Relaxed structures from a DFT study of W on Hf's site near the interface of amorphous HfO2 on monolayer WSe2

They can include metastable forms and reference structures, such as a clean host or a free molecule. Learned potentials proposed many of the starting structures, and made any amorphous part.

A periodic cell (H8Hf49O104Se32W17, charge +1, net moment 1 μB), relaxed in r2SCAN+rVV10:
210
Lattice="13.1978 0 0 0 11.4296 0 0 0 20.1295" pbc="T T T"
Se 6.983 3.515 1.54
Se 8.653 6.406 1.534
Se 2.026 0.654 1.629
Se 5.322 0.686 1.611
Se 8.668 0.664 1.554
Se 11.963 0.667 1.596
Se 0.394 3.517 1.59
Se 3.656 3.491 1.611
Se 10.331 3.513 1.554
Se 2.026 6.39 1.606
Se 5.293 6.384 1.564
Se 11.967 6.377 1.578
Se 0.395 9.241 1.6
Se 3.653 9.283 1.621
Se 7.012 9.271 1.567
Se 10.321 9.253 1.574
W 8.661 2.577 3.203
W 3.664 5.415 3.245
W 6.996 5.435 3.184
W 10.301 5.427 3.21
W 5.336 8.315 3.214
W 8.657 8.304 3.219
W 7.016 11.168 3.237
W 10.303 11.151 3.249
W 2.019 2.558 3.285
W 5.344 2.597 3.256
W 11.942 2.57 3.259
W 0.379 5.422 3.26
W 2.037 8.293 3.278
W 11.944 8.277 3.253
W 0.386 11.134 3.291
W 3.686 11.156 3.3
Se 5.346 6.391 4.835
Se 5.384 0.703 4.941
Se 8.658 0.693 4.901
Se 11.929 0.673 4.939
Se 0.367 3.533 4.94
Se 3.671 3.525 4.922
Se 10.278 3.54 4.893
Se 7.037 3.552 4.857
Se 2.022 6.375 4.917
Se 8.639 6.381 4.853
Se 11.919 6.372 4.92
Se 0.379 9.222 4.947
Se 3.709 9.23 4.938
Se 7 9.247 4.884
Se 10.289 9.239 4.914
Se 2.03 0.659 4.967
H 5.892 6.608 7.012
H 2.804 5.768 7.231
O 5.43 3.451 7.265
H 8.418 7.029 7.331
H 0.407 0.366 7.539
O 0.988 2.128 7.765
O 11.015 2.474 7.82
O 3.529 6.127 7.761
O 0.155 10.883 7.757
O 6.162 6.287 7.889
Hf 5.999 1.736 8.042
O 8.336 7.719 8.005
O 2.93 9.525 8.244
O 4.027 0.908 8.29
O 7.96 1.304 8.414
O 13.14 5.066 8.511
Hf 12.702 3.193 8.606
O 1.089 7.724 8.579
Hf 5.021 4.711 8.745
O 11.919 8.657 8.897
O 10.662 6.414 8.977
O 5.955 11.182 8.974
Hf 2.408 1.943 9.091
O 3.186 3.865 9.197
Hf 3.071 7.601 9.156
Hf 0.592 9.655 9.164
Hf 9.931 1.985 9.333
Hf 9.958 8.274 9.286
O 4.994 8.764 9.326
W 4.078 10.593 9.288
Hf 12.695 6.731 9.51
Hf 6.764 7.46 9.502
O 8.79 3.699 9.576
O 5.818 2.85 9.677
O 9.848 11.144 9.707
O 2.184 0.002 9.824
O 8.059 9.181 9.845
Hf 7.798 11.211 9.882
O 4.475 6.402 10.089
O 0.818 2.854 10.233
O 6.584 5.344 10.211
O 11.684 1.302 10.32
O 11.316 3.636 10.297
Hf 9.906 5.175 10.548
O 1.924 6.255 10.617
O 2.224 9.08 10.643
O 8.775 7.021 10.687
O 13.034 10.574 10.943
Hf 7.297 3.334 11.008
O 8.396 1.424 11.061
O 3.181 2.178 11.128
Hf 2.299 4.293 11.07
O 13.161 7.964 11.156
O 10.485 8.949 11.203
O 11.553 6.077 11.34
O 4.306 10.776 11.266
Hf 11.114 11.07 11.378
O 6.419 7.842 11.588
O 7.062 10.492 11.686
Hf 12.582 2.602 11.814
Hf 5.295 6.063 11.921
Hf 1.68 10.973 11.857
O 8.842 4.363 12.085
Hf 1.758 7.716 12.138
Hf 8.446 8.723 12.071
O 6.29 1.889 12.261
O 3.776 4.752 12.308
Hf 4.385 1.304 12.408
O 0.807 4.23 12.375
O 3.842 7.838 12.449
O 6.314 4.399 12.563
Hf 11.701 7.634 12.641
Hf 5.29 9.367 12.604
O 0.759 1.241 12.652
O 11.263 1.194 12.789
O 9.373 10.654 12.867
Hf 7.634 0.517 13.118
O 1.36 9.475 13.179
O 2.96 0.161 13.329
O 11.737 3.689 13.329
O 9.744 8.04 13.497
O 0.439 7.035 13.557
O 5.583 11.296 13.599
O 7.146 8.939 13.703
O 11.912 9.503 13.66
O 8.557 2.251 13.764
O 3.685 2.504 13.943
Hf 7.873 4.23 13.931
Hf 13.181 5.032 14.137
O 7.985 6.234 14.095
O 11.421 6.183 14.127
O 5.253 6.325 14.057
Hf 10.519 2.382 14.279
Hf 4.326 4.362 14.421
Hf 1.874 1.538 14.461
O 2.726 5.59 14.577
O 4.802 9.002 14.629
O 0.666 3.112 14.824
Hf 10.238 10.03 14.787
O 6.275 3.899 15.093
O 9.61 4.253 15.144
Hf 6.647 7.548 15.108
Hf 0.334 9.408 15.075
O 7.688 11.352 15.096
Hf 9.749 6.493 15.17
O 10.179 0.646 15.328
Hf 3.505 7.287 15.271
O 1.229 11.244 15.432
Hf 5.626 10.738 15.556
O 2.051 8.581 15.775
O 10.167 8.351 15.939
O 11.927 10.334 16.01
O 11.499 2.586 16.112
O 13.138 5.183 16.148
O 5.201 7.095 16.417
O 2.291 2.084 16.459
O 4.24 3.97 16.502
O 7.958 6.837 16.451
O 6.071 1.138 16.633
O 6.682 9.35 16.59
O 12.882 8.02 16.826
O 4.013 11.072 16.803
Hf 8.312 0.772 16.931
O 8.141 2.852 16.871
Hf 0.241 3.212 16.901
Hf 6.213 3.399 17.083
O 10.218 5.831 17.093
O 2.955 6.583 17.087
Hf 11.397 0.573 17.163
O 9.608 10.592 17.184
Hf 10.098 3.721 17.279
Hf 1.953 0.152 17.406
O 0.09 1.188 17.599
Hf 1.684 8.008 17.838
Hf 10.796 8.899 17.812
Hf 12.375 6.12 17.912
O 9.967 1.682 18.011
Hf 3.222 3.123 18.071
O 6.45 5.141 18.059
O 11.91 4.092 18.174
Hf 4.739 6.488 18.249
Hf 8.164 6.431 18.343
O 1.382 9.956 18.301
Hf 5.088 0.507 18.418
O 1.428 3.78 18.354
O 7.311 0.061 18.537
O 8.871 8.366 18.61
Hf 7.091 9.44 18.554
O 5.232 2.583 18.658
O 11.754 10.532 18.704
O 3.117 1.139 18.777
O 9.007 4.572 18.933
O 0.806 6.617 18.883
O 11.273 7.4 18.945
O 6.463 7.504 18.913
O 3.602 8.098 18.93
H 12.699 10.406 18.918
O 3.635 4.967 19.138
H 2.713 5.282 19.239
H 4.106 8.931 19.154
O 5.264 10.093 19.153
H 8.494 3.986 19.506

A periodic cell (H8Hf49O104Se32W17, charge +2), relaxed in r2SCAN+rVV10:
210
Lattice="13.1978 0 0 0 11.4296 0 0 0 20.1295" pbc="T T T"
Se 8.651 6.321 1.55
Se 2.034 0.567 1.635
Se 5.328 0.608 1.622
Se 8.668 0.573 1.564
Se 11.965 0.579 1.601
Se 0.4 3.43 1.599
Se 3.664 3.416 1.625
Se 6.989 3.432 1.56
Se 10.332 3.427 1.559
Se 2.04 6.299 1.619
Se 5.306 6.295 1.588
Se 11.976 6.282 1.594
Se 0.398 9.155 1.6
Se 3.667 9.191 1.634
Se 7.009 9.185 1.581
Se 10.321 9.166 1.583
W 8.67 2.486 3.212
W 7.004 5.348 3.211
W 10.305 5.338 3.219
W 5.345 8.22 3.235
W 8.659 8.219 3.232
W 2.024 2.471 3.292
W 5.348 2.51 3.27
W 11.945 2.484 3.264
W 0.391 5.334 3.271
W 3.674 5.335 3.27
W 2.035 8.203 3.278
W 11.949 8.191 3.257
W 0.392 11.047 3.293
W 3.693 11.073 3.307
W 7.016 11.085 3.253
W 10.307 11.063 3.258
Se 8.665 0.604 4.912
Se 11.936 0.586 4.943
Se 0.371 3.444 4.947
Se 3.671 3.436 4.934
Se 7.052 3.451 4.869
Se 10.285 3.451 4.9
Se 2.023 6.296 4.928
Se 5.36 6.298 4.874
Se 8.652 6.296 4.869
Se 11.927 6.286 4.925
Se 0.382 9.136 4.95
Se 3.705 9.139 4.932
Se 7.006 9.164 4.9
Se 10.297 9.152 4.923
Se 2.034 0.572 4.972
Se 5.384 0.619 4.961
H 5.513 7.016 7.069
O 5.484 3.56 7.303
H 8.46 6.822 7.354
H 0.4 0.277 7.542
H 2.388 5.416 7.587
O 3.238 5.864 7.716
O 0.989 2.071 7.803
O 0.236 10.783 7.784
O 11.044 2.464 7.857
O 5.417 6.938 8.038
O 8.327 7.506 8.029
O 3.515 9.557 7.998
Hf 5.995 1.816 8.077
O 4.087 0.933 8.372
O 0.031 5.052 8.409
O 7.931 1.332 8.456
O 1.207 7.737 8.502
Hf 12.737 3.191 8.605
Hf 4.875 4.792 8.71
O 11.939 8.577 8.842
Hf 3.199 7.619 8.884
O 10.722 6.336 8.985
O 5.959 11.155 9.017
Hf 2.409 1.894 9.12
O 3.231 3.75 9.306
Hf 10.005 8.182 9.275
Hf 0.507 9.594 9.264
W 4.17 10.548 9.348
Hf 9.991 2.011 9.395
Hf 12.809 6.667 9.496
Hf 6.827 7.535 9.528
O 8.829 3.752 9.592
O 5.81 2.907 9.716
O 2.278 11.302 9.678
O 5.094 8.895 9.793
O 8.134 9.19 9.78
O 9.897 11.227 9.773
Hf 7.872 11.233 9.886
O 6.422 5.544 9.996
O 3.999 6.253 10.199
O 0.847 2.905 10.259
O 11.388 3.687 10.309
O 2.424 8.977 10.331
O 11.713 1.354 10.385
Hf 9.986 5.182 10.6
O 1.446 6.165 10.708
O 8.833 7.015 10.716
O 13.165 10.755 10.926
Hf 7.344 3.329 10.984
O 13.183 8.2 11.035
O 8.397 1.46 11.077
Hf 2.25 4.394 11.079
O 3.028 1.846 11.192
O 10.508 8.971 11.156
O 11.667 6.156 11.317
O 4.233 10.834 11.304
Hf 11.195 11.094 11.466
O 6.472 7.782 11.611
O 7.079 10.498 11.65
Hf 1.814 11.309 11.791
Hf 12.608 2.683 11.877
Hf 5.192 6.088 11.884
Hf 1.779 7.826 11.971
O 8.926 4.325 12.104
Hf 8.487 8.734 12.088
O 6.331 1.973 12.31
O 3.774 4.662 12.343
O 6.423 4.542 12.391
O 3.828 7.853 12.414
Hf 4.436 1.388 12.516
O 0.883 4.172 12.492
Hf 5.305 9.37 12.533
Hf 11.742 7.714 12.604
O 0.761 1.321 12.746
O 11.275 1.263 12.816
O 9.376 10.675 12.858
O 1.501 9.654 12.965
Hf 7.663 0.538 13.127
O 3.013 0.27 13.423
O 11.792 3.763 13.393
O 11.924 9.687 13.43
O 0.483 7.208 13.454
O 9.796 8.091 13.494
O 5.606 11.318 13.549
O 7.126 8.948 13.685
O 8.54 2.272 13.799
Hf 7.848 4.266 13.896
O 3.729 2.592 14.01
O 5.196 6.325 13.995
O 8.004 6.267 14.078
O 11.495 6.277 14.129
Hf 0.077 5.143 14.224
Hf 10.514 2.455 14.291
Hf 1.924 1.675 14.528
Hf 4.236 4.474 14.508
O 2.583 5.685 14.541
O 4.735 9.041 14.558
Hf 0.45 9.674 14.755
Hf 10.267 10.059 14.809
O 0.709 3.228 14.934
O 6.211 3.932 15.023
O 9.593 4.291 15.116
Hf 6.617 7.551 15.086
O 7.683 11.324 15.081
Hf 9.778 6.503 15.169
Hf 3.383 7.393 15.227
O 10.165 0.683 15.299
O 1.315 11.347 15.403
Hf 5.6 10.746 15.524
O 1.818 8.59 15.722
O 12.042 10.401 15.822
O 10.231 8.35 15.937
O 11.484 2.608 16.114
O 13.075 5.248 16.243
O 5.103 7.082 16.322
O 7.942 6.881 16.422
O 2.355 2.111 16.507
O 6.05 1.142 16.587
O 4.199 4.081 16.555
O 6.597 9.324 16.553
O 8.123 2.837 16.831
O 4.001 11.065 16.795
Hf 8.326 0.752 16.894
Hf 0.187 3.261 16.974
Hf 6.193 3.399 17.027
O 2.846 6.666 17.026
Hf 11.407 0.544 17.113
O 10.154 5.814 17.102
O 9.691 10.553 17.059
O 12.666 7.96 17.185
Hf 10.055 3.706 17.289
Hf 1.96 0.167 17.431
O 0.096 1.189 17.561
Hf 1.53 8.002 17.857
Hf 10.781 8.801 17.874
O 9.958 1.638 17.972
O 6.439 5.146 17.977
Hf 3.208 3.142 18.13
Hf 12.294 6.095 18.13
O 11.843 4.039 18.234
Hf 4.673 6.484 18.172
Hf 8.146 6.422 18.316
O 1.368 9.965 18.305
Hf 5.086 0.512 18.395
O 1.397 3.75 18.43
O 7.315 0.009 18.464
Hf 6.996 9.399 18.537
O 5.236 2.592 18.62
O 8.786 8.384 18.586
O 11.768 10.479 18.622
O 3.124 1.135 18.801
H 12.719 10.359 18.828
O 8.95 4.542 18.928
O 6.384 7.468 18.868
O 3.537 8.07 18.896
O 0.795 6.585 18.994
O 3.594 5.009 19.142
O 11.03 7.262 19.096
H 4.005 8.894 19.174
O 5.219 10.116 19.165
H 2.681 5.329 19.303
H 8.428 3.971 19.509

A periodic cell (H8Hf49O104Se32W17, net moment 2 μB), relaxed in r2SCAN+rVV10:
210
Lattice="13.1978 0 0 0 11.4296 0 0 0 20.1295" pbc="T T T"
Se 6.995 3.512 1.542
Se 8.666 6.402 1.537
Se 2.039 0.652 1.63
Se 5.334 0.684 1.609
Se 8.681 0.662 1.554
Se 11.976 0.665 1.596
Se 0.409 3.515 1.591
Se 3.67 3.49 1.612
Se 10.344 3.512 1.556
Se 2.04 6.388 1.606
Se 5.306 6.38 1.567
Se 11.98 6.374 1.58
Se 0.409 9.239 1.601
Se 10.334 9.25 1.575
Se 3.666 9.279 1.621
Se 7.025 9.266 1.568
W 8.674 2.575 3.204
W 3.677 5.411 3.248
W 7.009 5.432 3.187
W 10.314 5.424 3.212
W 5.348 8.312 3.215
W 8.669 8.301 3.22
W 10.316 11.149 3.249
W 7.029 11.165 3.235
W 2.034 2.556 3.287
W 5.357 2.593 3.256
W 11.955 2.568 3.26
W 0.394 5.421 3.262
W 2.05 8.29 3.279
W 11.958 8.275 3.254
W 0.399 11.133 3.292
W 3.698 11.153 3.299
Se 5.357 6.388 4.836
Se 5.397 0.697 4.938
Se 8.67 0.69 4.901
Se 11.942 0.671 4.94
Se 0.382 3.53 4.941
Se 3.687 3.521 4.927
Se 7.049 3.548 4.861
Se 10.291 3.537 4.895
Se 2.035 6.373 4.92
Se 8.652 6.379 4.856
Se 11.933 6.37 4.922
Se 0.393 9.221 4.949
Se 3.723 9.228 4.94
Se 7.012 9.246 4.885
Se 10.302 9.238 4.915
Se 2.044 0.657 4.97
H 5.858 6.618 7.024
O 5.46 3.496 7.274
H 2.765 5.729 7.296
H 8.407 7.024 7.355
H 0.373 0.375 7.543
O 0.103 10.889 7.726
O 0.981 2.126 7.772
O 11.01 2.476 7.827
O 3.514 6.132 7.756
O 6.156 6.29 7.887
O 8.325 7.733 8.008
Hf 5.996 1.767 8.069
O 4.027 1.028 8.198
O 2.801 9.492 8.215
O 7.987 1.336 8.427
O 13.107 5.062 8.507
Hf 12.7 3.182 8.623
O 1.052 7.696 8.581
Hf 5.007 4.729 8.759
O 11.903 8.651 8.898
O 10.637 6.414 8.984
Hf 2.432 1.919 9.081
Hf 3.041 7.618 9.149
Hf 0.613 9.664 9.122
O 5.979 11.282 9.054
O 3.172 3.883 9.196
O 5.014 8.743 9.22
W 4.072 10.583 9.175
Hf 9.929 2.002 9.35
Hf 9.945 8.279 9.3
Hf 12.674 6.729 9.517
Hf 6.719 7.501 9.486
O 8.77 3.716 9.584
O 5.797 2.887 9.701
O 9.868 11.168 9.718
O 8.053 9.202 9.844
O 2.143 11.411 9.776
Hf 7.803 11.239 9.896
O 4.456 6.429 10.095
O 0.811 2.88 10.243
O 6.567 5.37 10.229
O 11.713 1.314 10.32
O 11.289 3.635 10.312
Hf 9.884 5.187 10.553
O 1.905 6.246 10.619
O 8.777 7.041 10.717
O 2.18 9.045 10.664
O 13.047 10.557 10.926
Hf 7.282 3.348 11.018
O 8.399 1.446 11.084
O 3.165 2.173 11.116
Hf 2.291 4.286 11.061
O 13.133 7.936 11.178
O 10.48 8.96 11.212
O 4.306 10.804 11.287
O 11.527 6.066 11.359
Hf 11.141 11.071 11.368
O 6.388 7.88 11.575
O 7.071 10.504 11.703
Hf 12.592 2.603 11.817
Hf 1.716 10.944 11.817
Hf 5.285 6.083 11.916
O 8.828 4.367 12.096
Hf 1.741 7.696 12.141
Hf 8.434 8.742 12.071
O 6.291 1.9 12.273
O 3.777 4.756 12.296
Hf 4.394 1.27 12.355
O 0.804 4.242 12.388
O 3.826 7.836 12.475
O 0.77 1.232 12.632
O 6.299 4.412 12.583
Hf 11.685 7.629 12.645
Hf 5.261 9.4 12.59
O 11.271 1.19 12.794
O 9.375 10.663 12.876
Hf 7.636 0.525 13.126
O 1.356 9.473 13.177
O 2.963 0.152 13.32
O 11.729 3.688 13.336
O 9.734 8.059 13.514
O 0.422 7.045 13.587
O 5.593 11.311 13.615
O 7.139 8.944 13.705
O 11.911 9.507 13.651
O 8.563 2.253 13.784
O 3.682 2.493 13.921
Hf 7.875 4.231 13.935
Hf 13.169 5.028 14.137
O 7.987 6.236 14.096
O 11.406 6.178 14.135
O 5.257 6.331 14.061
Hf 10.524 2.371 14.28
Hf 1.88 1.531 14.429
Hf 4.34 4.342 14.387
O 2.742 5.573 14.573
O 4.796 9.012 14.632
O 0.662 3.106 14.819
Hf 10.244 10.02 14.773
O 6.281 3.884 15.095
Hf 6.644 7.553 15.096
Hf 0.344 9.407 15.05
O 7.695 11.35 15.109
O 9.607 4.254 15.162
Hf 9.742 6.497 15.179
O 10.18 0.636 15.34
Hf 3.511 7.278 15.254
O 1.236 11.238 15.421
Hf 5.633 10.734 15.554
O 2.045 8.565 15.768
O 10.165 8.353 15.948
O 11.932 10.323 16.008
O 11.501 2.579 16.114
O 13.134 5.177 16.153
O 2.288 2.078 16.449
O 7.95 6.838 16.449
O 5.199 7.108 16.416
O 4.245 3.958 16.492
O 6.073 1.134 16.641
O 6.691 9.348 16.592
O 12.873 8.008 16.843
O 4.017 11.066 16.804
Hf 8.319 0.764 16.939
O 8.143 2.842 16.887
Hf 0.245 3.202 16.889
Hf 6.211 3.388 17.081
O 10.206 5.836 17.11
O 2.957 6.575 17.079
Hf 11.401 0.561 17.165
O 9.617 10.592 17.224
Hf 10.099 3.716 17.281
Hf 1.957 0.147 17.389
O 0.094 1.179 17.596
Hf 1.684 7.997 17.828
Hf 10.812 8.892 17.813
Hf 12.377 6.114 17.92
O 9.977 1.681 18.018
Hf 3.222 3.115 18.053
O 6.45 5.134 18.055
O 11.909 4.087 18.176
Hf 4.741 6.482 18.237
O 1.43 3.772 18.346
Hf 8.168 6.424 18.334
O 1.39 9.948 18.292
Hf 5.088 0.499 18.416
O 7.31 0.056 18.545
Hf 7.098 9.431 18.55
O 8.876 8.354 18.615
O 5.228 2.576 18.66
O 11.78 10.52 18.705
O 3.115 1.132 18.77
O 9.005 4.564 18.94
O 0.814 6.605 18.885
O 6.463 7.498 18.913
O 3.601 8.087 18.931
H 12.732 10.391 18.891
O 11.281 7.396 18.96
O 3.635 4.96 19.131
H 4.107 8.919 19.149
H 2.711 5.274 19.221
O 5.268 10.084 19.155
H 8.478 3.975 19.497

A periodic cell (H8Hf49O104Se32W17, charge -1, net moment 1 μB), relaxed in r2SCAN+rVV10:
210
Lattice="13.1978 0 0 0 11.4296 0 0 0 20.1295" pbc="T T T"
Se 8.725 0.66 1.546
Se 7.039 3.513 1.546
Se 8.708 6.398 1.539
Se 2.083 0.655 1.631
Se 5.379 0.685 1.605
Se 12.023 0.668 1.595
Se 0.459 3.515 1.602
Se 3.718 3.493 1.619
Se 10.393 3.513 1.556
Se 2.088 6.383 1.616
Se 5.349 6.375 1.573
Se 12.033 6.364 1.595
Se 0.453 9.237 1.598
Se 10.377 9.246 1.572
Se 3.712 9.274 1.621
Se 7.06 9.259 1.563
W 8.722 2.573 3.2
W 7.053 5.431 3.194
W 10.358 5.423 3.216
W 5.391 8.306 3.219
W 8.711 8.299 3.216
W 10.361 11.148 3.243
W 7.073 11.161 3.228
W 2.084 2.554 3.295
W 5.405 2.589 3.26
W 12.003 2.568 3.264
W 0.445 5.418 3.275
W 3.724 5.413 3.26
W 2.093 8.29 3.277
W 12.002 8.275 3.253
W 0.445 11.132 3.289
W 3.743 11.153 3.296
Se 5.404 6.384 4.85
Se 5.443 0.686 4.93
Se 8.715 0.686 4.894
Se 11.987 0.667 4.94
Se 3.742 3.518 4.938
Se 7.099 3.542 4.862
Se 10.336 3.535 4.896
Se 2.083 6.382 4.926
Se 8.696 6.38 4.859
Se 11.978 6.371 4.927
Se 0.436 9.221 4.949
Se 3.763 9.232 4.938
Se 7.057 9.245 4.884
Se 10.345 9.238 4.91
Se 2.088 0.652 4.972
Se 0.434 3.523 4.954
H 5.743 6.862 7.084
O 5.636 3.596 7.31
H 8.584 7.037 7.326
H 2.714 5.194 7.38
H 0.311 0.222 7.639
O 3.43 5.804 7.607
O 3.881 1.372 7.77
O 0.834 1.976 7.841
O 0.08 10.718 7.796
O 10.882 2.457 7.859
O 5.989 6.506 7.948
O 8.482 7.703 8.02
Hf 5.77 1.78 8.102
O 3.683 8.968 8.18
O 7.753 1.016 8.289
O 13.155 4.944 8.402
O 0.97 7.693 8.46
Hf 12.591 3.086 8.694
Hf 4.994 4.749 8.761
O 10.681 6.241 8.944
Hf 2.883 7.354 8.907
O 11.893 8.557 8.911
Hf 2.416 1.777 9.003
O 6.062 9.325 9.114
Hf 9.633 1.736 9.174
O 3.166 3.779 9.263
Hf 0.479 9.597 9.325
Hf 10.045 8.123 9.401
Hf 12.736 6.561 9.491
Hf 6.932 7.51 9.497
O 5.512 0.23 9.572
O 8.814 3.589 9.601
O 5.718 2.951 9.746
W 4.232 10.088 9.66
O 9.699 11.127 9.742
O 2.14 11.261 9.707
Hf 7.463 10.948 9.769
O 8.29 9.088 10.006
O 4.23 6.39 10.09
O 6.504 5.415 10.168
O 11.424 1.471 10.31
O 0.786 2.788 10.29
O 11.588 3.911 10.444
O 2.398 8.911 10.362
Hf 9.954 5.088 10.56
O 1.61 6.135 10.569
O 8.851 6.919 10.776
O 12.995 10.77 10.946
O 8.179 1.357 10.963
Hf 7.248 3.297 11.004
Hf 2.222 4.223 11.045
O 3.015 1.894 11.145
O 13.196 8.135 11.051
O 11.524 6.27 11.306
O 10.543 8.99 11.27
Hf 11.01 11.142 11.366
O 6.407 7.811 11.55
O 3.94 10.755 11.555
O 7.013 10.429 11.701
Hf 5.224 6.084 11.844
Hf 1.739 11.295 11.792
Hf 12.538 2.687 11.857
Hf 1.769 7.761 11.996
O 8.855 4.282 12.082
Hf 8.456 8.721 12.125
O 3.738 4.702 12.266
Hf 4.38 1.299 12.448
O 6.265 1.977 12.375
O 0.802 4.217 12.463
O 6.319 4.474 12.53
O 3.766 7.767 12.498
Hf 5.207 9.368 12.486
Hf 11.736 7.73 12.626
O 11.233 1.247 12.799
O 0.726 1.353 12.767
O 9.349 10.677 12.875
O 1.434 9.622 12.98
Hf 7.601 0.525 13.071
O 11.741 3.742 13.422
O 2.928 0.3 13.469
O 0.486 7.097 13.452
O 9.787 8.109 13.566
O 11.933 9.62 13.578
O 5.575 11.3 13.564
O 7.11 8.919 13.711
O 8.544 2.239 13.781
O 3.703 2.588 13.942
Hf 7.859 4.241 13.891
O 5.233 6.337 13.998
O 8.019 6.247 14.069
O 11.461 6.26 14.141
Hf 0.012 5.108 14.203
Hf 10.497 2.402 14.296
Hf 4.327 4.434 14.402
Hf 1.9 1.697 14.505
O 2.684 5.601 14.572
O 4.698 9.023 14.61
Hf 0.451 9.679 14.805
Hf 10.275 10.019 14.814
O 0.667 3.243 14.941
O 6.268 3.933 15.083
O 9.591 4.265 15.149
Hf 6.61 7.531 15.063
O 7.654 11.334 15.073
Hf 9.765 6.5 15.18
Hf 3.414 7.346 15.201
O 10.155 0.651 15.337
O 1.278 11.371 15.432
Hf 5.587 10.72 15.505
O 1.819 8.542 15.71
O 12.024 10.38 15.917
O 10.216 8.337 15.984
O 11.481 2.582 16.135
O 13.05 5.248 16.257
O 5.114 7.072 16.34
O 7.931 6.86 16.424
O 2.309 2.125 16.509
O 4.228 4.024 16.518
O 6.043 1.14 16.602
O 6.611 9.325 16.563
O 3.988 11.075 16.797
Hf 8.314 0.737 16.88
O 8.127 2.818 16.859
Hf 0.187 3.259 16.971
O 2.86 6.653 17.04
Hf 6.197 3.393 17.051
O 10.141 5.811 17.131
O 9.665 10.549 17.134
Hf 11.398 0.54 17.151
O 12.677 7.961 17.184
Hf 10.054 3.692 17.289
Hf 1.949 0.181 17.429
O 0.084 1.194 17.614
Hf 1.543 7.991 17.836
Hf 10.793 8.812 17.889
O 9.95 1.639 18.003
O 6.432 5.141 18.018
Hf 3.215 3.148 18.089
Hf 12.297 6.089 18.119
Hf 4.679 6.495 18.177
O 11.84 4.037 18.251
Hf 8.147 6.415 18.308
O 1.375 9.959 18.289
Hf 5.083 0.509 18.382
O 1.407 3.768 18.42
O 7.307 0.019 18.48
Hf 7.018 9.406 18.521
O 5.224 2.586 18.645
O 8.796 8.367 18.608
O 11.773 10.484 18.682
O 3.119 1.147 18.794
H 12.731 10.358 18.844
O 8.945 4.535 18.942
O 6.392 7.481 18.875
O 3.536 8.077 18.914
O 0.8 6.58 18.989
O 3.594 5.009 19.133
O 11.058 7.274 19.11
H 4.018 8.907 19.159
O 5.229 10.112 19.163
H 2.672 5.32 19.25
H 8.397 3.96 19.493
